1. AuTeI (P2_1/c), under biaxial strain of -1.5% in the (010) plane: DFT-LDA (remark: doubtful: it includes the strain energy of another functional's geometry) energy relative to the unstrained cell -1.479 meV/atom
2. spinel Co3O4, under biaxial strain of +0.8% in the (111) plane: PET-OMat-S (machine-learned potential) energy relative to the unstrained cell 1.355 meV/atom, mean in-plane stress, positive in tension 2.782 GPa
3. D019 YAl3 (P6_3/mmc), under biaxial strain of -1.2% in the (0001) plane: DFT (PBEsol) (remark: doubtful) energy relative to the unstrained cell 3.167 meV/atom
4. Si3C2Ge (Imm2), (001) biaxial strain, ε_∥ = -4.5%, ε_⊥ = 0: DFT (PBEsol) (remark: doubtful) energy relative to the unstrained cell 66.96 meV/atom